DFT results

- the gas-phase dissociation Si(NH2)(OMe)2 → Si(OMe)2 + NH2: CCSD(T)//ωB97X-D3(BJ) (remark: not checked against measurements) D_0 2.42 eV
- bare W(110), inhibitor layer of trimethoxy(propyl)silane (bound by Si(nPr)(OMe)3 → SiC5H13O2* + CH2O* + ½ H2), 1.48 nm² cell: optB88-vdW//r2SCAN+rVV10 (remark: r2SCAN+rVV10 missed its lab check on layers' densities and losses) ΔE_rxn per added molecule, 0 → 0.7 nm⁻² -2.53 eV, ΔE_rxn per added molecule, 0.7 → 1.3 nm⁻² -2.37 eV